Calculated properties

Formula & Space group & System & Functional & Remark & Result \\
\hline
monoclinic gallia & - & substitutional iron impurity at the gallium site, charge +1, spin 2, on the Ga site with 6 O at a mean 2.00 Å, about C1 symmetry, nucleus: Ga with 4 O at 1.82 to 1.90 Å, 3.32 Å from the atom with the most spin & PBEsol on HSE06 geometries & the ground state is unsure; the isotropic part lacks core polarization & A_iso(⁶⁹Ga) 7.92 MHz; b(⁶⁹Ga) (axial hf term, A∥ = a + 2b) 1.20 MHz \\
Cu2O & Pn-3m & Mg on Cu's site & DD-RSH-CAM & - & r_min(Mg–O), charge state q = +1 1.86 Å; magnesium displacement from the lattice site in the +1 charge state 0.01 Å; r_min(Mg–O), charge state q = 0 1.89 Å; magnesium displacement from the lattice site in the 0 charge state 0.01 Å \\
pre-addition complex of VOCl3 with N2H4 en route to V(NH2NH)(OH)Cl3 in the gas phase & - & calculated as a singlet & r2SCAN-D4//ωB97X-D3(BJ) & not checked against measurements & relative enthalpy at 298 K (vs. separated reactants) -77.0 kJ/mol \\
zincblende indium(III) arsenide & - & substitutional chromium impurity at the indium site & DD-RSH-CAM & this method missed its lab check on levels & ZPL position for hole capture by a center of charge -1 0.31 eV; reorganisation energy λ for hole capture by a centre of charge -1 0.12 eV; average phonon energy for hole capture in charge state -1 18 meV; HR factor S, lower limit (h⁺ capture, charge state -1) 6.7; classical barrier for nonradiative hole capture in charge state -1 0.08 eV; luminescence band maximum for radiative capture of a hole by the defect with charge -1 0.19 eV \\
t-tellurium & - & substitutional tin & r2SCAN+rVV10 & - & r_min(Sn–Te), charge state q = -1 2.91 Å; tin displacement from the lattice site in the -1 charge state 0.18 Å; r_min(Sn–Te), charge state q = -2 2.93 Å; tin displacement from the lattice site in the -2 charge state 0.19 Å \\
a-ZrSiO4 & - & reaction Si-O + H2O → Si-OH + H-O of one molecule with one Si-O bond, single representative site, bond length 1.58 Å, bond angle 140° at the leaving O, nearest neighbors 4 O for the attacked Si and 1 Si and 1 Zr for the leaving O & transition-state theory on r2SCAN+rVV10 & not checked against measurements; a learned potential made the glass; other bonds change too; may be several orders of magnitude too high; the search is unsure in glasses with a metal; includes the molecule's move from another atom, where it may react more easily; the attacked bond doesn't fully break; no tunnelling or back reaction & log10 of the rate constant in s⁻¹ from the pre-reaction complex at 25 °C -20.9 \\
a single Ta adatom on Ru(0001), with a full layer of H in fcc hollows & - & - & rev-vdW-DF2 & the same calculation in r2SCAN+rVV10 missed its lab check on barriers; the adatom is metastable, as it's lower once it enters or rearranges the surface; it may sink or react before it hops & ΔE_hop, easy direction 0.748 eV \\
surface reaction CHCHC(CHC)CHCH_ads → CHCHC(CHC)CHC_ads + H_ads on single-crystal Ni(111) & - & - & r2SCAN+rVV10//rev-vdW-DF2 & the same calculation in rev-vdW-DF2 missed its lab check & energy barrier for the surface reaction from the adsorbed initial state 0.61 eV \\